Calculated properties

Cu3Au-type SnPt3, start: HSE06 / G0W0@HSE06 with spin-orbit coupling / G0W0 class margin: 0.79 eV